Computed values

RPBE//r2SCAN+rVV10 gives the reaction O-H* + ZnEt2 → O-ZnEt* + C2H6 (first ligand exchange) on wurtzite ZnO(0001) with a bridging hydroxyl coverage of 5.6 OH/nm² (lateral cell area of 1.08 nm²) (remark: r2SCAN+rVV10 missed its lab check on barriers; a barrierless path may exist; a higher saddle may lie on the way; the polar slab has an unscreened field) a transition-state energy relative to an intermediate of 0.78 eV, a transition-state energy relative to the separated reactants of 0.43 eV and a reverse barrier from the adsorbed products of 1.20 eV. RPBE//r2SCAN+rVV10 predicts that the reaction C6H17N2Si* + NH3 → SiMe2(NMe2)2 + NH2* at a full inhibitor layer of bis(dimethylamino)dimethylsilane (bound by SiMe2(NMe2)2 → SiC6H17N2* + ½ H2; 1.9 per nm²) on clean Ru(0001) surface (slab cell with a surface area of 1.57 nm²) (remark: r2SCAN+rVV10 missed its lab check on layers' densities and losses; the reference surface relaxed to a lower form) has an energy barrier with respect to the adsorbed state of 1.01 eV, a transition-state energy relative to the separated reactants of 1.35 eV, a ΔE_rxn (separated reactants → adsorbed products) of 0.29 eV, a ΔE_rxn (separated reactants → separated products) of -1.72 eV and a desorption energy of the gaseous by-product of -2.01 eV.